Simulation summary

With DFT-r2SCAN, we obtain for Co2MnGa (Pm-3m) a net magnetization of 1.3 μB per atom. In the lab, Co2MnGa (L21, Fm-3m) shows a saturation moment per atom of 1.01 μB (spontaneous magnetisation at 4.2 or 5 K). Calculations on SbNiF6 (R-3) (at 3 GPa) with DFT-r2SCAN yield a net magnetization of 0.1 μB per atom. Calculations on RhCo7 (P-6m2) with DFT-HSE06 yield a net magnetization of 1.8 μB per atom. Calculations on CeAg3As2 (P-3m1) (on the lattice of CeAg3Sb2) with DFT-PBEsol yield a net magnetization of 0.2 μB per atom. With SOGGA, we obtain for NbV2Sn6 (C222) a net magnetization of 0.2 μB per atom. Calculations on MoCu3S4 (Imm2) with DFT-PBEsol yield a net magnetization of 0.0 μB per atom. With DFT-PBEsol, we obtain for Co2AgNi5 (P2) (+0.75% biaxial strain in the (001) plane) a net magnetization of 0.8 μB per atom. Calculations on CrSeBr (C2/m) (spins up-up-down) with r2SCAN+rVV10 yield a net magnetization of 0.3 μB per atom.